Formula; Space group; System; Functional; Remark; Mean bond length d_C–Ge from the defect C to its 3 nearest Ge atoms (64-atom host supercell, 1×1×1 k-mesh) [angstrom]; Mean bond length d_N–Ge from the defect N to its 3 nearest Ge atoms (64-atom host supercell, 1×1×1 k-mesh) [angstrom]
diamond-cubic Ge; Fd-3m; C on Ge's site next to N on Ge's site, at the measured lattice, charge -1, C3v symmetry; GGA-PBEsol; the cell may be too small; 1.942; 1.936